First-principles data

Formula; Symmetry; Theory; Result
Zr4RuSi4; C2/m; revTPSS; N(E) within ~0.2 eV of EF 0.475 states/eV per atom
tetragonal MoNi4Pd2Zn; #115; DFT-LDA; N(E) within ~0.2 eV of EF 0.464 states/eV per atom
tetragonal BaMn2In2; #139; GGA-PBEsol; "N(E) within ~0.2 eV of EF 1.076 states/eV per atom; maximum site-projected spin moment 3.864 μB"
Ti5Ta4Ir; P4/mmm; GGA-PBEsol; N(E) within ~0.2 eV of EF 1.525 states/eV per atom